Calculated properties

B2 CsCl(110), 8.4 Å film; RPBE; electron affinity 0.9 eV
SnCu3 (#59); DFT-PBE; energy of formation 0.0 eV/atom; vs lab value: formation enthalpy = -32.8 kJ/mol (orthorhombic Cu3Ti type)
Ga2In2STe3 (#156), substitutional lead on the indium site (next to 1 In and 3 Te), 1 in 8; DFT-HSE06 (remark: doubtful); net spin moment of the cell 0.498 μB; largest spin moment on one atom 0.104 μB
CuInSe2 (R3m), (11-20) surface, 8.2 Å film; DFT-PBE; electron affinity 4.6 eV; vs lab value: CuInSe2 (chalcopyrite, I-42d): electron affinity = 4.6 eV (300 K)